DFT results

Formula	Symmetry	System	Method	Remark	Result	lab value
Ge₂BiSbTe₅ (010) surface	Cm, #8	slab thickness = 12.1 Å	GGA-PBE	doubtful: it includes the strain energy of another functional's geometry	specific surface energy 0.10 J/m²	-
La₂ScAlO₆	R-3, #148	-	MACE-MPA-0+D3(BJ) (machine-learned potential)	-	θ_D^el 521.7 K	-
Ag₂Ti₂SiGe (100) surface	Pmn2₁, #31	slab thickness = 5.7 Å	PET-OMat-S (machine-learned potential)	-	specific surface energy 1.50 J/m²	-
Al₂TeSe	-	2D sheet	HSEsol	doubtful	electron affinity (EA) 3.71 eV	-
KBiS2	R-3m	(11-20) surface, 10.2 Å film	PBE0@PBE	-	electron affinity (EA) 2.64 eV	-
Sn₃Ge₅	P3m1, #156	neutral vacancy on the Sn sublattice (VSn) (site 1 of 3), supercell of 32 atoms, under tin-rich conditions	GGA-PBEsol	doubtful: it includes the strain energy of another functional's geometry	formation energy E_f 2.40 eV	-
alpha-SnO	-	-	PBE+D3(BJ)	-	cell length a 3.838 Å; lattice parameter c 4.748 Å; theoretical density 6.396 g/cm3; mean NN distance 2.243 Å; mean interlayer distance 4.748 Å	a = 3.796 Å (litharge type (B10)), density = 6.446 g/cm³ (tetragonal, 273 K)
HfPtSi₂ (010) surface	Pmc2₁, #26	slab thickness = 13.6 Å	GGA-PBE	-	workfunction 3.45 eV	-